Calculated properties

Within harmonic transition-state theory on rev-vdW-DF2, the reaction Al(acac)Cl2* → Al(acac)Cl* + Cl* on Al/Cu-terminated θ-CuAl2(101) (acac: acetylacetonate) (remark: this method missed its lab check on barriers; no saddle, as the path falls straight to the products) is found to have a log10(kf/s⁻¹) at 200 °C of 12.6, a log10(kf/s⁻¹) at 300 °C of 12.6, a log10(kf/s⁻¹) at 400 °C of 12.6, a log10 of the reverse rate constant in s⁻¹ at 300 °C, per site at unit coverages of 8.3 and a log10 of the reaction probability per incident gas molecule at 300 °C of 0.0. the reaction Ir(hfac)(CO)2* → Ir(hfac)(CO)* + CO* on Ir(111) precovered with 1.2 hfac per nm² (1.61 nm² cell, hfac: hexafluoroacetylacetonate) was studied in harmonic transition-state theory on r²SCAN+rVV10//rev-vdW-DF2 (remark: the same calculation in rev-vdW-DF2 missed its lab check on clean surfaces' barriers; may be too fast, as any rise to the separated fragments isn't counted), where its log10(kf/s⁻¹) at 200 °C equals 10.8, its log10(kf/s⁻¹) at 300 °C equals 11.0, its log10(kf/s⁻¹) at 400 °C equals 11.2 and its base-10 logarithm of the reaction probability per incident gas molecule at 300 °C, if not blocked by the layer equals 0.0. *MoOCl4 → *MoOCl3 + *Cl on CH3*-precovered Mo(321), 7.2 CH3* nm⁻² (1.11 nm² surface supercell) was studied in harmonic transition-state theory on r²SCAN+rVV10//rev-vdW-DF2 (remark: the same calculation in rev-vdW-DF2 missed its lab check on clean surfaces' barriers; the layer rearranges into a higher form than its reference, and a lower one may exist; the saddle has no imaginary mode on a rigid slab; the search may have missed a lower arrangement of the layer; may be too fast, as any rise to the separated fragments isn't counted), where its log10(kf/s⁻¹) at 200 °C equals 9.8, its log10(kf/s⁻¹) at 300 °C equals 10.4 and its log10(kf/s⁻¹) at 400 °C equals 10.8. Within harmonic transition-state theory on r²SCAN+rVV10//rev-vdW-DF2, the reaction TiCpCl3* → TiCpCl2* + Cl* on Si-terminated C54-TiSi2(111) precovered with 3.3 (Cp) per nm² (1.82 nm² surface supercell) (remark: the same calculation in rev-vdW-DF2 missed its lab check on clean surfaces' barriers; only an estimate, as no saddle converged; may be too fast, as any rise to the separated fragments isn't counted) is found to have a log10(kf/s⁻¹) at 200 °C of 2.6, a log10(kf/s⁻¹) at 300 °C of 4.5, a log10(kf/s⁻¹) at 400 °C of 5.8 and a base-10 logarithm of the reaction probability per incident gas molecule at 300 °C, if not blocked by the layer of -7.4. the reaction SiCl4* → SiCl3* + Cl* on Si-terminated NbSi2(10-12) precovered with 16.3 F per nm² (1.53 nm² cell) was studied in harmonic transition-state theory on RPBE//rev-vdW-DF2 (remark: the surface itself rearranges; the layer rearranges into a lower form than its reference; the layer has a lower arrangement that the search missed; the barrier may be too high, as the path starts above the reactants' lowest state; counts from the reactant's rearranged layer; the top may be too high, as its layer is in a higher form than the reactant's; may include a further rebuilding of the surface; may be too fast, as any rise to the separated fragments isn't counted; the reactant is unbound in this method, so this means little), where its log10(kf/s⁻¹) at 200 °C equals -36.8, its log10(kf/s⁻¹) at 300 °C equals -28.4 and its log10(kf/s⁻¹) at 400 °C equals -22.5. splitting of chemisorbed AlFI into adsorbed AlF and an iodine adatom on Al-terminated Ni2Al3(10-11) was studied in harmonic transition-state theory on RPBE//rev-vdW-DF2, where its log10(kf/s⁻¹) at 200 °C equals 6.5, its log10(kf/s⁻¹) at 300 °C equals 7.5, its log10(kf/s⁻¹) at 400 °C equals 8.1 and its log10 of the reverse rate constant in s⁻¹ at 300 °C, per site at unit coverages equals 1.8. Within harmonic transition-state theory on r²SCAN+rVV10//rev-vdW-DF2, *NH3 → *NH2 + *H on CH2CHCH2*-precovered Rh(211), 2.8 CH2CHCH2* nm⁻² (1.07 nm² surface supercell) (remark: the same calculation in rev-vdW-DF2 missed its lab check on clean surfaces' barriers; the slab's lower magnetic state isn't used) is found to have a log10(kf/s⁻¹) at 200 °C of 1.3, a log10(kf/s⁻¹) at 300 °C of 3.3, a log10(kf/s⁻¹) at 400 °C of 4.8, a log10 of the reverse rate constant in s⁻¹ at 300 °C, per site at unit coverages of 1.5 and a base-10 logarithm of the reaction probability per incident gas molecule at 300 °C, if not blocked by the layer of -4.0. Within harmonic transition-state theory on RPBE//rev-vdW-DF2, the reaction Co(tmeda)* → Co* + tmeda* on Si-terminated CoSi2(111) precovered with 2.7 Co per nm² (1.12 nm² cell, tmeda: tetramethylethylenediamine) (remark: the barrier may be far too high, as the path may not begin at the reactant's lowest pose; the barrier may be far too high, as the top wasn't joined to the reactant; no saddle, as the path falls straight to the products) is found to have a log10(kf/s⁻¹) at 200 °C of 4.5, a log10(kf/s⁻¹) at 300 °C of 6.0, a log10(kf/s⁻¹) at 400 °C of 7.1 and a log10 of the reverse rate constant in s⁻¹ at 300 °C, per site at unit coverages of 5.9.